Crystal & Space group & Case & Functional & Result \\
\hline
FrNa2AsO4 & I-42m & - & r²SCAN+D3(BJ) & frequency of the lowest Γ-point optical mode (negative values denote imaginary frequencies) 69.21 cm-1; average ε$_{∞}$ 2.727; long-wavelength index of refraction (isotropic average) 1.651; double refraction (n$_{e}$ − n$_{o}$) 0.007 \\
rocksalt gallium telluride & - & +4.5% shear deformation between [001] and [110] & PBEsol & frequency of the lowest Γ-point optical mode (negative values denote imaginary frequencies) 83.35 cm-1 \\
GaCoRuTi & F$\bar{4}$3m & pressurized to 2 GPa & r2SCAN & frequency of the lowest Γ-point optical mode (negative values denote imaginary frequencies) 231.7 cm-1 \\
Ga$_{3}$InP$_{2}$As$_{2}$ & P3m1 & - & GFN1-xTB (tight binding) & frequency of the lowest Γ-point optical mode (negative values denote imaginary frequencies) 35.10 cm-1 \\
RbNaTeSe & P3m1 & - & PBEsol & frequency of the lowest Γ-point optical mode (negative values denote imaginary frequencies) 32.93 cm-1 \\
CoPdSi & F-43m & - & SOGGA & frequency of the lowest Γ-point optical mode (negative values denote imaginary frequencies) 248.7 cm-1 \\
ZrHfB$_{2}$ & Amm2 & - & PBEsol & frequency of the lowest Γ-point optical mode (negative values denote imaginary frequencies) 194.6 cm-1; electron-phonon coupling constant λ 0.433; electron mean free path λ (300 K) 4.366 nm \\
Mg$_{2}$BaP$_{2}$O$_{8}$ & P$\bar{3}$ & - & PET-MAD-S 1.6 (machine-learned potential) & frequency of the lowest Γ-point optical mode (negative values denote imaginary frequencies) 72.21 cm-1 \\
CuSr$_{2}$O$_{2}$F$_{2}$ & I4/mmm & - & HSE06 & frequency of the lowest Γ-point optical mode (negative values denote imaginary frequencies) 122.2 cm-1 \\
SnSi2Ge2 & Cm & at 1.5 GPa & PET-OMAD-S (machine-learned potential) & frequency of the lowest Γ-point optical mode (negative values denote imaginary frequencies) 47.65 cm-1 \\
Cd$_{2}$Ti & P4/nmm & - & PET-MAD-S 1.6 (machine-learned potential) & frequency of the lowest Γ-point optical mode (negative values denote imaginary frequencies) 39.95 cm-1 \\
HfTaC$_{2}$ & R3m & - & SevenNet-0 (machine-learned potential) & frequency of the lowest Γ-point optical mode (negative values denote imaginary frequencies) 105.5 cm-1 \\